DFT results

At the LAK ΔSCF on r²SCAN geometries level, an In atom (neighbours O at 2.07, 2.08, 2.16 and 2.27 Å; H at 1.89 Å; nearest metal Ga at 2.95 Å; 1.89 Å from the defect) at interstitial H (charge -1; as H on metal; nearest metals In at 1.9 Å, In at 2.0 Å, Ga at 2.6 Å, In at 2.9 Å and Ga at 3.4 Å) in a-In-Ga-O (cation ratio In:Ga = 1:1) (remark: not checked against measurements; a learned potential made the glass; usually not the lowest form at this charge; includes a lasting rearrangement of the glass; without the cell's charged background, about 0.2 eV higher per unit of positive charge) shows a core-level In 3d binding-energy shift (relative to its element's mean in the defect-free film) of 0.15 eV. According to LAK ΔSCF on r²SCAN geometries, an In atom (with a share of the trapped electrons; neighbours O at 2.08, 2.14, 2.26, 2.31 and 2.51 Å; nearest metal Zn at 2.89 Å; 1.88 Å from the defect) at an O vacancy (charge 0; the missing O was bonded to 2 In and 2 Zn; nearest metals Zn at 1.5 Å, Zn at 1.9 Å, In at 1.9 Å, In at 2.4 Å and Ga at 3.5 Å) in a-InGaZnO4 model prepared by cooling at 270 K/ps (remark: not checked against measurements; a learned potential made the glass) has a core-level In 3d binding-energy shift (relative to its element's mean in the defect-free film) of -0.46 eV. According to LAK ΔSCF on r²SCAN geometries, an In atom (neighbours O at 2.12, 2.23, 2.25, 2.25 and 2.32 Å; H at 1.78 Å; nearest metal Zn at 3.06 Å; 1.78 Å from the defect) at interstitial H (charge -1; as H on metal; nearest metals In at 1.8 Å, In at 2.0 Å, In at 2.8 Å, In at 3.0 Å and In at 3.4 Å) in amorphous In-Ga-Zn-O (In:Ga:Zn = 3:1:2) (remark: not checked against measurements; a learned potential made the glass; usually not the lowest form at this charge; includes a lasting rearrangement of the glass; without the cell's charged background, about 0.2 eV higher per unit of positive charge) has a core-level In 3d binding-energy shift (relative to its element's mean in the defect-free film) of -0.17 eV. According to r²SCAN ΔSCF, an In atom (with a share of the trapped electrons; neighbours O at 2.12, 2.12, 2.13 and 2.58 Å; nearest metal In at 2.73 Å; 4.97 Å from the defect) at interstitial H (charge -1; as a hydroxyl; nearest metals In at 2.7 Å, In at 2.8 Å, In at 2.9 Å, Ga at 2.9 Å and Ga at 2.9 Å) in amorphous In-Ga-Zn-O (In:Ga:Zn = 2:1:1) (remark: not checked against measurements; a learned potential made the glass; metals trap two of the electrons, and in HSE06 such forms are almost never as stable as charge +1; includes a lasting rearrangement of the glass; without the cell's charged background, about 0.2 eV higher per unit of positive charge) has a core-level In 3d binding-energy shift (relative to its element's mean in the defect-free film) of -0.36 eV.